DFT results

| compound | space group | case | functional | remark | result |
|---|---|---|---|---|---|
| the gas-phase reaction TeCl(OMe) → TeCl + OMe | - | - | ωB97M-V//PBE0-D3(BJ) | not checked against measurements; spin-orbit coupling is treated only roughly | bond dissociation enthalpy at 298 K 209.8 kJ/mol; Gibbs energy of reaction at 298 K and 1 bar 167 kJ/mol; Gibbs energy of reaction at 500 K and 1 bar 137 kJ/mol; Gibbs energy of reaction at 700 K and 1 bar 108 kJ/mol |
| the gas-phase protolysis SiH2I2 + HCl → SiHClI2 + H2 | - | - | transition-state theory with Eckart tunneling on PBE0-D3(BJ)//ωB97X-D3(BJ) | the same calculation in ωB97M-V missed its lab check on rates | log10 of the rate constant in cm³ molecule⁻¹ s⁻¹ (100 °C, high-pressure limit) -32.3; log10 of the rate constant in cm³ molecule⁻¹ s⁻¹ (200 °C, high-pressure limit) -28.2; log10 of the rate constant in cm³ molecule⁻¹ s⁻¹ (300 °C, high-pressure limit) -25.5; log10 of the rate constant in cm³ molecule⁻¹ s⁻¹ (400 °C, high-pressure limit) -23.5 |
| thermal ALD of Ir on Ir(111) from Ir(EtCp)(CO)2, then HI, then H2 | - | doses: 10 Pa for 2 s then 100 Pa for 10 s then 100 Pa for 10 s, with 5 s purges | a mean-field microkinetic model on r²SCAN+rVV10//rev-vdW-DF2 (worse than guessing on published processes) | this model missed its lab check; the precursor already loosens a ligand as it lands; the model has no sink for the precursor's carbon, so any that stays limits growth; no growth of Ir; that may be false, as this functional puts deposition too far uphill; not yet steady | net Ir growth per cycle (100 °C) 0.015 atoms/nm² |
| 4H-SiC(0001), with one H on each top Si atom, after adsorbing 3.1 HF per nm² | - | removal of one surface atom as SiF(g), 0.98 nm² cell | r²SCAN+rVV10 | not checked against measurements; a rebuilt layer, which a real surface needn't reach; an upper bound; on the hexagonally stacked one of this polytype's two terraces | removal energy (at the easiest site found, with any ligands taken from the surface) 9.30 eV |
| amorphous InGaZnO4 of low density (4.75 g/cm³) | - | Zn atom (bonded to 4 O; 3.20 Å from the defect) at an O vacancy holding one H (charge -1; as H on metal; the missing O was bonded to 1 In and 3 Zn; nearest metals Zn at 1.7 Å, In at 2.0 Å, Zn at 2.3 Å, Zn at 3.1 Å and Zn at 3.2 Å) | LAK on r²SCAN geometries | such values missed their lab check; a learned potential made the glass; it may ionize in a larger cell; metals trap two of the electrons, and in HSE06 such forms are almost never as stable as charge +1 | quadrupole coupling C_Q of ⁶⁷Zn 14.0 MHz |
| clean Mo(110) | - | surface Mo atom (bonded to H and 10 Mo, and to 3 C of the adsorbate; 0.2 Å above the adsorbate-free surface's top heavy atom) beside reacted Mo(C6H6)2 (split into C12H11Mo (on Mo) and H (on Mo)), areal coverage of 0.89 per square nanometer | PBEsol ΔSCF on r²SCAN+rVV10 geometries | its lab check passed, but had no case like this; other products may be lower | core-level Mo 3d5/2 binding energy (from the Fermi level, calibrated to one measured line) 227.93 eV; core-level Mo 3d5/2 binding-energy shift (relative to the substrate's own line) 0.03 eV |
| isolated neutral S–Cr diatomic system | - | most stable electronic state found, E = 0 for the dissociated atoms | scalar-relativistic LDA | not checked against measurements | interaction energy (0.5 Å apart) 795.3 eV; interaction energy (0.6 Å apart) 467.1 eV; interaction energy (0.7 Å apart) 285.5 eV; interaction energy (0.8 Å apart) 169.2 eV; interaction energy (0.9 Å apart) 99.45 eV; interaction energy (1 Å apart) 60.38 eV |
| amorphous indium gallium zinc oxide with an atomic ratio of In:Ga:Zn = 4:2:3 | - | O atom (bonded to 1 In, 1 Ga and 1 Zn; 2.83 Å from the defect) at interstitial H (charge -1; as H on metal; nearest metals In at 1.8 Å, Ga at 2.3 Å, Ga at 2.7 Å, Zn at 2.8 Å and Zn at 3.0 Å) | r²SCAN | not checked against measurements; a learned potential made the glass; usually not the lowest form at this charge; without the cell's charged background, about 0.2 eV higher per unit of positive charge; with the core hole its sign may differ | initial-state O 1s binding-energy shift (relative to its element's mean in the defect-free film) 0.05 eV; initial-state O 1s binding-energy shift (relative to the same atom without the defect) 0.09 eV |
| RuAl(110) with a terrace F coverage of 4.0 nm⁻² | - | etch step *AlF + *F → AlF2(g) (the Al is an adatom, and takes F from the terrace), 1.00 nm² supercell | rev-vdW-DF2//r²SCAN+rVV10 | not checked against measurements; its electronic state is in doubt; r2SCAN+rVV10's magnetism here may be an artefact | reaction energy (to the adsorbed products, before desorption) -0.41 eV |
| wurtzite CoO(0001) with 5.7 bridging OH per nm² (a model of native cobalt oxide) | - | reaction HfCl4 → HfCl3* + Cl* at a full inhibitor layer of acetylacetone (enol) (bound by Hacac + OH* → C5H7O2* + H2O; 2.8 per nm²), less one molecule per cell,, surface cell area 1.40 nm² | r²SCAN+rVV10 | an unconfirmed saddle | reacting Cl-Co distance at the transition state 2.31 Å |
| quartz (silicon(IV) oxide) | P3$_2$21, no. 154 | carbon–copper complex ($\mathrm{C_{O}}$–$\mathrm{Cu_{i}}$), charge 0, spin 1/2, about C1 symmetry, nucleus: Cu with 1 C at 1.82 Å and 1 O at 1.94 Å, part of the defect, 1.82 Å from the atom with the most spin | PBEsol on HSE06 geometries | - | net spin on the atom (in its Voronoi cell) 0.172 electrons |
| hydrogen-covered silicon (001)-2×1 surface with a single subsurface germanium atom immediately under the reacting site | - | reaction PH3(g) + H* → PH2* + H2(g) (exchange with a surface group; the two bonds swap partners) at a surface Si atom, 2.36 nm² supercell | transition-state theory on HSE06-D3(BJ)//r²SCAN+rVV10 | not checked against measurements | log10 of the rate of crossing the barrier in s⁻¹ (from the gas at 1 Torr, per free site, 400 °C) -10.8; log10 of the rate of crossing the barrier in s⁻¹ (from the gas at 1 Torr, per free site, 600 °C) -7.6; log10 of the rate of crossing the barrier in s⁻¹ (from the gas at 1 Torr, per free site, 800 °C) -5.5; log10 of the rate of crossing the barrier in s⁻¹ (from the gas at 1 Torr, per free site, 1000 °C) -4.1; log10 of the rate constant of crossing the barrier in s⁻¹ (from the adsorbed state, 400 °C) -3.4; log10 of the rate constant of crossing the barrier in s⁻¹ (from the adsorbed state, 600 °C) 0.1 |
| SiO$_2$ on fully relaxed (001) Si$_{0.75}$Ge$_{0.25}$ | - | mean line of the regular O atoms inside the amorphous SiO2 in a stack | PBEsol ΔSCF on HSE06 geometries | one small model of the interface; the alloy is an ordered stand-in | core-level O 1s binding energy (from the valence band maximum of Si0.75Ge0.25, calibrated to one measured line) 533.11 eV |
| GaAs (gallium monoarsenide) | F$\bar{4}$3m, no. 216 | ordered Y-for-Ga substitution (1 per 8 Ga sites), Ga$_7$YAs$_8$ (F$\bar{4}$3m), uncharged cell, stretched in the [111] direction with all other strains free to relax | RPBE | not checked against measurements; earlier instabilities weren't tested | ideal tensile strength (first peak of the true stress) 6.20 GPa; engineering tensile strain at the peak stress 11.2 %; change in the ideal tensile strength from the pure host's -35.2 % |
| wurtzite zinc monoxide | P6$_3$mc, no. 186 | sulfur–tin complex ($\mathrm{S_{O}}$–$\mathrm{Sn_{Zn}}$), charge +2, C3v symmetry, local vibrational mode: the 2nd highest of 2 found about its light atoms, 2-fold degenerate, in a phonon gap | r²SCAN | its lab check passed, but had no case like this; further local modes may be missing | harmonic wavenumber 326 cm-1; harmonic wavenumber (³⁴S in place of ³²S at the defect's S) 319 cm-1 |
| gaseous TaF3 | - | name: tantalum trifluoride | CCSD(T)//ωB97X-D3(BJ) | not checked against measurements | vertical ionization energy 8.35 eV; adiabatic ionization energy 8.27 eV; vertical electron affinity 0.39 eV; adiabatic electron affinity 0.76 eV; anion vertical detachment energy 1.41 eV |
| Mn at the Σ3 (112)[1-10] symmetric tilt grain boundary in fcc Cu | - | one solute atom per 0.63 nm² | r²SCAN | only its sign was checked against measurements | Rice-Wang change in the work of separation per solute atom (negative if embrittling) (solute at its most stable site on either fracture surface) 0.02 eV; change in the work of separation per area (solute at its most stable site on either fracture surface) 0.01 J/m² |
| non-crystalline HfO$_2$ | - | one H2 molecule, bottleneck geometry for a single cell: centre to nearest atom of the empty glass 1.61 Å, ring composition 4 Hf and 4 O, shortest guest–glass separation H···O 1.82 Å | transition-state theory on r²SCAN+rVV10 | not checked against measurements; a learned potential made the glass; for the intact gas, which may also react with the glass; uncertain by an order of magnitude or more; a real film may be far more permeable | log10 of the permeability in mol/(m s Pa) (that cell's, dilute gas, 25 °C) -49.3; log10 of the permeability in mol/(m s Pa) (that cell's, dilute gas, 200 °C) -36.2; log10 of the permeability in mol/(m s Pa) (that cell's, dilute gas, 400 °C) -29.6 |
| cubic Si (elemental silicon) | Fd$\bar{3}$m, no. 227 | nickel interstitial at a coherent twin boundary (CTB) lying on (111), charge state 0, relative to its most stable bulk site | HSE06 on r²SCAN geometries (VASP) | not checked against measurements | site energy (0.0 Å from the fault's middle, beside 2 Si) -0.271 eV |
| gaseous ReBr5⁺ | - | doublet, cation of: rhenium pentabromide | ωB97M-V//ωB97X-D3(BJ) | - | electronic energy of the quartet relative to the doublet 0.19 eV |
| amorphous indium gallium zinc oxide with an atomic ratio of In:Ga:Zn = 4:1:1 | - | O atom (bonded to 3 In and 1 Ga; 3.62 Å from the defect) at interstitial H (charge +1; as a hydroxyl; nearest metals In at 2.5 Å, In at 2.6 Å, In at 2.8 Å, Ga at 3.1 Å and In at 3.1 Å) | r²SCAN | such values missed their lab check; a learned potential made the glass | quadrupole coupling C_Q of ¹⁷O 2.53 MHz; field-gradient asymmetry η 0.48 |
| Ru(cyclo-CCHCHCHCH)(C$_2$H$_5$)(CO)$_2$ adsorbed on the Ru(10$\bar{1}$5) surface | - | - | r²SCAN+rVV10//rev-vdW-DF2 | the same calculation in rev-vdW-DF2 missed its lab check | formation energy (against Ru(s), CH4(g), H2O(g) and H2(g)) 7.49 eV |
| clean (110) surface of molybdenum in comparison with amorphous SiO$_2$ bearing 4.1 OH per square nanometer | - | initial uptake of MoO2Br2 with no inhibitor, precursor pressure of 10 Pa | transition-state theory on r²SCAN+rVV10 (no better than guessing on published processes) | this method missed its lab check on sticking probabilities; first steps on ideal surfaces, not a film's selectivity; one patch of a glass that a learned potential made; the limits are for a further step that takes 1 s or no time; the slab has a lower form; this approach missed its lab check on selectivity; uptake on Mo(110) may be too high | lower limit of log10 of the uptake rate on Mo(110) over that on SiO2 (250 °C) 2.2; lower limit of log10 of the uptake rate on Mo(110) over that on SiO2 (400 °C) 2.8; lower limit of log10 of the uptake rate on Mo(110) over that on SiO2 (550 °C) 3.2; upper limit of log10 of the uptake rate on Mo(110) over that on SiO2 (250 °C) 4.6; upper limit of log10 of the uptake rate on Mo(110) over that on SiO2 (400 °C) 4.7; upper limit of log10 of the uptake rate on Mo(110) over that on SiO2 (550 °C) 4.7 |
| sp²-bonded amorphous BN | - | one Xe atom, bottleneck geometry for a single cell: centre to nearest atom of the empty glass 0.94 Å, ring composition 7 B and 7 N, shortest guest–glass separation Xe···N 2.58 Å | PBE0-D3(BJ) on r²SCAN+rVV10 geometries | not checked against measurements; the glass is a bond-switching model; bonds of the glass change | barrier to permeation (highest point of the easiest path through the glass, relative to the free gas) 7.04 eV; barrier to diffusion (highest point of the easiest path through the glass, relative to the lowest site) 7.48 eV |
| Ge–Si bond cleavage in Ge(SiH$_3$)(OH)$_2$-SiH$_3$ (a cluster model of SiGe) by HF in aqueous solution | - | 3 additional explicit H₂O, etchant at 1 mol L⁻¹, associative reaction path | r²SCAN-D4/SMD//B3LYP-D4 | this method missed its lab check; in ωB97M-V/SMD it lies below a neighboring minimum, so is no barrier from that side | Gibbs energy of the first transition state relative to the separated reactants (Ge-F forms and 2 H transfers, 25 °C) 34.7 kJ/mol; Gibbs energy of the third transition state relative to the separated reactants (2 H transfers, 25 °C) 122.3 kJ/mol |
| amorphous indium-zinc oxide (1:3 In:Zn) | - | O atom (neighbours Zn at 1.93 Å (which has 4 O), Zn at 1.94 Å (4 O), Zn at 2.05 Å (4 O), In at 2.26 Å (5 O)), melt-quench model no. 1, without defects, 1 eV smearing, energy calibration from the experimental ZnO peak position | LAK with a full core hole on r²SCAN geometries | not checked against measurements; a learned potential made the glass | peak cross-section of the O K-edge absorption (1st of 4 peaks) 1.03 Mb; peak cross-section of the O K-edge absorption (2nd of 4 peaks) 0.91 Mb; peak cross-section of the O K-edge absorption (3rd of 4 peaks) 0.40 Mb; peak cross-section of the O K-edge absorption (4th of 4 peaks) 0.55 Mb |
| bare Ta(110) | - | ordered monolayer of the thiol C6H6S (R-SH → RS* + ½ H2, R = phenyl) | r²SCAN+rVV10 on rev-vdW-DF2 geometries | not checked against measurements; a small difference, which magnifies errors; at one density or more, a packing with broken molecules is lower, so the layer may not last | reaction energy per added molecule (on going from 3.72 to 4.35 per nm², negative if favourable) -2.6 eV |
| the gas-phase dissociation AlCl(OEt)⁺ → Al(OEt) + Cl⁺ | - | - | ωB97M-V//ωB97X-D3(BJ) | not checked against measurements | dissociation energy at 0 K 8.75 eV |
| hexagonal TaSi$_2$ (tantalum disilicide) | P6$_2$22, no. 180 | vacancy-assisted cobalt migration, substitutional on the Ta site, paired with a Ta vacancy, chemical potentials limited by the elemental phases or spontaneous vacancy formation, competing compounds neglected | PBEsol on r²SCAN geometries | the same calculation in r2SCAN missed its lab check; an upper bound; a lower path may be missing; diffusion in real samples may be far faster | activation energy of diffusion with equilibrium vacancies (Ta-rich) 8.40 eV; activation energy of diffusion with equilibrium vacancies (Si-rich) 6.65 eV |
| cubic Ge (germanium) | Fd$\bar{3}$m, no. 227 | Sb substituting for Ge at the (111) coherent twin boundary, net charge +1, measured from its energy on the bulk site | PBEsol on rescaled r²SCAN geometries (VASP) | not checked against measurements | site energy (1.2 Å from the fault's middle, in hexagonal stacking) -0.053 eV; site energy (2.1 Å from the fault's middle, in cubic stacking) -0.028 eV |
| β-ZrF$_4$($\bar{1}$11) slab | - | reaction ZrCl3* + F* → Zr vacancy + ZrFCl3(g) at a top Zr atom (originally bonded to 6 F), 1.80 nm² supercell | rev-vdW-DF2//r²SCAN+rVV10 | not checked against measurements; a state may be metastable | desorption energy of the etch product 1.42 eV |
| thermal ALD of PtSi on Si-terminated PtSi(011) (axes b < a < c) from Pt(acac)2, then Si2H6 | - | doses: 10 Pa for 2 s then 100 Pa for 10 s, with 5 s purges, acac: acetylacetonate | a mean-field microkinetic model on r²SCAN+rVV10//rev-vdW-DF2 (worse than guessing on published processes) | this model missed its lab check; the model has no sink for the precursor's carbon, so any that stays limits growth; saturation is unsure, as dense layers rebuild the surface; no growth of PtSi, with solid SiO2 favoured; that may be false, as this functional puts deposition too far uphill | net Pt growth per cycle (400 °C) 0.00 atoms/nm²; net Si growth per cycle (400 °C) 0.00 atoms/nm² |